Computed values

- InYKCsCl6 (space group R3): r2SCAN+D3(BJ) electron effective mass 1.08 m_e